[r²SCAN] Cs2RbTlCl4 [I4/mmm], +2% [001] uniaxial strain, lateral dimensions fixed: calculated band gap E_g = 4.41 eV
[PET-OMat-S (machine-learned potential)] Sc6Ni2PdZn3 [Cmmm]: G_VRH = 40.83 GPa, Hill Young's modulus E_H = 105.5 GPa, maximum phonon frequency at Γ (simulation cell) = 252.0 cm⁻¹, alloy formation enthalpy from the P4/mmm parent compounds Sc2NiZn and Sc2PdZn = 5.435 meV per atom, polycrystalline Poisson's ratio ν (Hill average) = 0.292, polycrystalline longitudinal sound velocity = 5.076 km s⁻¹
[rev-vdW-DF2] SrAlSi [P4/nmm]: formation energy = -0.33 eV atom⁻¹
[BEEF-vdW] HfZr3Cl8 [R3m]: formation energy = -1.71 eV atom⁻¹
[PET-OMat-S (machine-learned potential)] Cs2CdSnCl6 [Fm-3m]: average volume per atom = 32.9 Å^3/atom
[GGA-PBEsol] In6BiSb2Te2Se [C2/m]: average volume per atom = 27.8 Å^3/atom
[HSE] Sr2Ag2PAs [P-6m2]: average volume per atom = 24.3 Å^3/atom
[GGA-PBEsol] W2TaMo3 [P4mm], at the lattice parameters of Ti2TaMo3: ρ_ph(300 K) in the ab plane = 4.808 μΩ·cm, ρ_c (phonon-limited, 300 K) = 5.426 μΩ·cm, electron-phonon coupling constant λ = 0.259, conduction-electron mean free path at room temperature = 18.19 nm
[r²SCAN] MgV2O6 [C2/m] (remark: doubtful: this method may have relaxed the cell to another structure than the given one): lowest q = 0 optical phonon frequency ν_opt (minus sign if imaginary) = 107.0 cm⁻¹, average electronic part of the relative permittivity = 3.885
[r²SCAN] K6B2As3P [P1]: mean nearest-neighbour distance of As = 1.870 Å
[rVV10] ScSbSeTe2 [C2/m]: hole effective mass m_h* harmonically averaged over directions = 0.322 mₑ
[optB88-vdW] Ga7N3Sb2As2 [P1] (remark: doubtful: it includes the strain energy of another functional's geometry): alloy formation enthalpy from the R3 parent compounds Ga7N3As4 and Ga7N3Sb4 = 16.56 meV per atom